DFT results

Task: estimate the r²SCAN result for an O atom (neighbours Zn at 1.92 Å (which has 5 O), Zn at 1.97 Å (4 O), In at 2.02 Å (5 O); 3.97 Å from the defect) at an O vacancy holding one H (charge -1; as H on metal; the missing O was bonded to 1 In, 1 Ga and 1 Zn; nearest metals Zn at 1.5 Å, Ga at 2.0 Å, In at 2.8 Å, In at 3.2 Å and Ga at 3.3 Å) in a-InGaZnO<sub>4</sub> obtained at a quenching rate of 270 K ps⁻¹ (remark: not checked against measurements; a learned potential made the glass; it may ionize in a larger cell; metals trap two of the electrons, and in HSE06 such forms are almost never as stable as charge +1; without the cell's charged background, about 0.2 eV higher per unit of positive charge; with the core hole its sign may differ).
Answer: initial-state oxygen 1s core-electron binding energy minus its mean value in the film without defects -0.57 eV and change in the atom's initial-state O 1s binding energy on introducing the defect -0.82 eV

Q: What does r²SCAN give for an O atom (bonded to 3 Ga; 3.37 Å from the defect) at an O vacancy holding two H (charge 0; as two H on metals; the missing O was bonded to 3 In; nearest metals In at 2.1 Å, In at 2.1 Å, In at 2.1 Å, Ga at 3.2 Å and Zn at 3.7 Å) in a-InGaZnO (In:Ga:Zn = 1:2:1) (remark: not checked against measurements; a learned potential made the glass; with the core hole its sign may differ)?
A: The initial-state oxygen 1s core-electron binding energy minus its mean value in the film without defects is 0.42 eV and the change in the atom's initial-state O 1s binding energy on introducing the defect is 0.33 eV.

Q: What does r²SCAN give for an O atom (of a hydroxyl; neighbours Ga at 1.98 Å (which has 5 O), Ga at 2.24 Å (5 O), In at 2.27 Å (6 O); H at 0.973 Å; 0.97 Å from the defect) at interstitial H (charge -1; as a hydroxyl; nearest metals Ga at 2.5 Å, In at 2.5 Å, Ga at 2.5 Å, Ga at 2.8 Å and In at 2.9 Å) in amorphous ternary oxide containing indium and gallium in a mole ratio of 1 to 5 (remark: not checked against measurements; a learned potential made the glass; metals trap two of the electrons, and in HSE06 such forms are almost never as stable as charge +1; without the cell's charged background, about 0.2 eV higher per unit of positive charge; with the core hole its sign may differ)?
A: The initial-state oxygen 1s core-electron binding energy minus its mean value in the film without defects is 0.87 eV and the change in the atom's initial-state O 1s binding energy on introducing the defect is 1.03 eV.

Q: What does r²SCAN give for an O atom (bonded to 4 Zn; 3.88 Å from the defect) at interstitial H (charge -1; as H on metal; nearest metals Zn at 1.6 Å, Zn at 1.9 Å, In at 2.9 Å, Zn at 3.0 Å and Zn at 3.0 Å) in amorphous ternary oxide containing indium and zinc in a mole ratio of 1 to 3 (remark: not checked against measurements; a learned potential made the glass; usually not the lowest form at this charge; without the cell's charged background, about 0.2 eV higher per unit of positive charge; with the core hole its sign may differ)?
A: The initial-state oxygen 1s core-electron binding energy minus its mean value in the film without defects is -0.01 eV and the change in the atom's initial-state O 1s binding energy on introducing the defect is 0.11 eV.

Q: What does r²SCAN give for an O atom (bonded to 1 Ga and 3 Zn; 3.18 Å from the defect) at an O vacancy holding one H (charge -1; as H on metal; the missing O was bonded to 4 Zn; nearest metals Zn at 1.8 Å, Zn at 1.8 Å, Zn at 2.2 Å, Zn at 2.7 Å and Zn at 3.3 Å) in amorphous ternary oxide containing gallium and zinc in a mole ratio of 1 to 5 (remark: not checked against measurements; a learned potential made the glass; metals trap two of the electrons, and in HSE06 such forms are almost never as stable as charge +1; without the cell's charged background, about 0.2 eV higher per unit of positive charge; with the core hole its sign may differ)?
A: The initial-state oxygen 1s core-electron binding energy minus its mean value in the film without defects is 0.44 eV and the change in the atom's initial-state O 1s binding energy on introducing the defect is 0.26 eV.

Q: What does r²SCAN give for an O atom (bonded to 1 In, 1 Ga and 1 Zn; 2.98 Å from the defect) at an O vacancy holding one H (charge +1; as H on metal; the missing O was bonded to 1 In, 1 Ga and 1 Zn; nearest metals Ga at 1.9 Å, Zn at 2.3 Å, In at 2.6 Å, Zn at 3.0 Å and In at 3.5 Å) in a-InGaZnO (In:Ga:Zn = 4:2:3) (remark: not checked against measurements; a learned potential made the glass; without the cell's charged background, about 0.2 eV higher per unit of positive charge; with the core hole its sign may differ)?
A: The initial-state oxygen 1s core-electron binding energy minus its mean value in the film without defects is -0.27 eV and the change in the atom's initial-state O 1s binding energy on introducing the defect is 0.19 eV.

Q: What does r²SCAN give for an O atom (bonded to 1 In, 1 Ga and 1 Zn; 3.03 Å from the defect) at an O vacancy holding two H (charge 0; as two H on metals; the missing O was bonded to 2 Ga and 1 Zn; nearest metals Zn at 1.9 Å, Ga at 1.9 Å, Ga at 2.1 Å, Ga at 3.0 Å and Ga at 3.1 Å) in a-InGaZnO (In:Ga:Zn = 1:1:4) (remark: not checked against measurements; a learned potential made the glass; includes a lasting rearrangement of the glass; with the core hole its sign may differ)?
A: The initial-state oxygen 1s core-electron binding energy minus its mean value in the film without defects is -0.19 eV and the change in the atom's initial-state O 1s binding energy on introducing the defect is 0.11 eV.

Task: estimate the r²SCAN result for an O atom (neighbours Ga at 1.89 Å (which has 4 O), Ga at 1.92 Å (5 O), Ga at 2.08 Å (5 O), In at 2.30 Å (6 O); 2.45 Å from the defect) at an O vacancy holding two H (charge 0; as two H on metals; the missing O was bonded to 1 In and 2 Ga; nearest metals Ga at 1.9 Å, Ga at 2.0 Å, In at 2.2 Å, In at 3.2 Å and Ga at 3.2 Å) in amorphous ternary oxide containing indium and gallium in a mole ratio of 1 to 1 (remark: not checked against measurements; a learned potential made the glass; with the core hole its sign may differ).
Answer: initial-state oxygen 1s core-electron binding energy minus its mean value in the film without defects 0.42 eV and change in the atom's initial-state O 1s binding energy on introducing the defect 0.33 eV

Q: What does PBEsol on r2SCAN geometries give for the model's only O atom bonded to two Ti and one Zr in the amorphous ZrO2 in a stack of sandwich of non-crystalline ZrO<sub>2</sub> between TiN(001) slabs (oxygen content raised by 5.2 atoms per nm²) (remark: atoms' shifts narrowly missed their lab check; one small model of the interface; the shift's zero is unsure by a few tenths of an eV)?
A: The initial-state O 1s binding-energy shift (relative to the mean line 3 to 5.5 Å from the metal in the amorphous ZrO2) is 0.17 eV.

Task: estimate the r²SCAN result for an O atom (bonded to 3 Ga; 3.88 Å from the defect) at an O vacancy (charge +2; the missing O was bonded to 1 In and 2 Ga; nearest metals Ga at 2.4 Å, In at 2.5 Å, Ga at 2.9 Å, Ga at 2.9 Å and Ga at 3.3 Å) in amorphous In-Ga-Zn oxide (In:Ga:Zn = 1:4:1) (remark: not checked against measurements; a learned potential made the glass; without the cell's charged background, about 0.2 eV higher per unit of positive charge; with the core hole its sign may differ).
Answer: initial-state oxygen 1s core-electron binding energy minus its mean value in the film without defects -0.06 eV and change in the atom's initial-state O 1s binding energy on introducing the defect 0.29 eV

Q: What does r²SCAN give for an O atom (bonded to 3 In and 1 Zn; 2.77 Å from the defect) at an O vacancy holding one H (charge -1; as H on metal; the missing O was bonded to 3 In; nearest metals In at 1.8 Å, In at 2.0 Å, In at 2.5 Å, Zn at 2.6 Å and In at 3.6 Å) in a-InGaZnO (In:Ga:Zn = 3:1:1) (remark: not checked against measurements; a learned potential made the glass; metals trap two of the electrons, and in HSE06 such forms are almost never as stable as charge +1; without the cell's charged background, about 0.2 eV higher per unit of positive charge; with the core hole its sign may differ)?
A: The initial-state oxygen 1s core-electron binding energy minus its mean value in the film without defects is 0.03 eV and the change in the atom's initial-state O 1s binding energy on introducing the defect is 0.10 eV.

Q: What does r²SCAN give for an O atom (bonded to 1 In, 1 Ga and 2 Zn; 2.98 Å from the defect) at interstitial H (charge -1; as H on metal; nearest metals Zn at 1.6 Å, Ga at 2.2 Å, Zn at 2.7 Å, Ga at 2.9 Å and In at 3.0 Å) in amorphous In-Ga-Zn oxide (In:Ga:Zn = 1:3:2) (remark: not checked against measurements; a learned potential made the glass; usually not the lowest form at this charge; without the cell's charged background, about 0.2 eV higher per unit of positive charge; with the core hole its sign may differ)?
A: The initial-state oxygen 1s core-electron binding energy minus its mean value in the film without defects is -0.29 eV and the change in the atom's initial-state O 1s binding energy on introducing the defect is 0.13 eV.

Q: What does r²SCAN give for an O atom (bonded to 2 In and 1 Ga; 2.78 Å from the defect) at an O vacancy holding two H (charge +2; as one H on metal and a hydroxyl; the missing O was bonded to 3 In; nearest metals In at 1.8 Å, In at 2.3 Å, In at 2.3 Å, In at 3.2 Å and In at 3.6 Å) in amorphous In-Ga-Zn oxide (In:Ga:Zn = 10:1:1) (remark: not checked against measurements; a learned potential made the glass; without the cell's charged background, about 0.2 eV higher per unit of positive charge; with the core hole its sign may differ)?
A: The initial-state oxygen 1s core-electron binding energy minus its mean value in the film without defects is 0.37 eV and the change in the atom's initial-state O 1s binding energy on introducing the defect is 0.33 eV.

Q: What does r²SCAN give for an O atom (bonded to 3 Ga; 3.10 Å from the defect) at an O vacancy (charge 0; the missing O was bonded to 3 Ga; nearest metals Ga at 1.5 Å, Ga at 1.6 Å, Ga at 2.2 Å, Ga at 3.4 Å and Ga at 3.5 Å) in a-Ga<sub>2</sub>O<sub>3</sub> (remark: not checked against measurements; a learned potential made the glass; with the core hole its sign may differ)?
A: The initial-state oxygen 1s core-electron binding energy minus its mean value in the film without defects is 0.50 eV and the change in the atom's initial-state O 1s binding energy on introducing the defect is 0.03 eV.

Task: estimate the r²SCAN result for an O atom (bonded to 4 Zn; 3.21 Å from the defect) at interstitial H (charge +1; as a hydroxyl; nearest metals Zn at 2.2 Å, Zn at 2.4 Å, Zn at 2.4 Å, Ga at 2.6 Å and Zn at 2.8 Å) in a-InGaZnO (In:Ga:Zn = 1:3:6) (remark: not checked against measurements; a learned potential made the glass; includes a lasting rearrangement of the glass; without the cell's charged background, about 0.2 eV higher per unit of positive charge; with the core hole its sign may differ).
Answer: initial-state oxygen 1s core-electron binding energy minus its mean value in the film without defects 0.01 eV and change in the atom's initial-state O 1s binding energy on introducing the defect -0.15 eV

Task: estimate the r²SCAN result for an O atom (bonded to 3 In and 1 Zn; 2.71 Å from the defect) at interstitial H (charge -1; as H on metal; nearest metals Zn at 1.7 Å, In at 1.7 Å, Zn at 2.5 Å, In at 3.1 Å and In at 3.3 Å) in amorphous In-Ga-Zn oxide (In:Ga:Zn = 5:1:3) (remark: not checked against measurements; a learned potential made the glass; usually not the lowest form at this charge; without the cell's charged background, about 0.2 eV higher per unit of positive charge; with the core hole its sign may differ).
Answer: initial-state oxygen 1s core-electron binding energy minus its mean value in the film without defects -0.15 eV and change in the atom's initial-state O 1s binding energy on introducing the defect -0.22 eV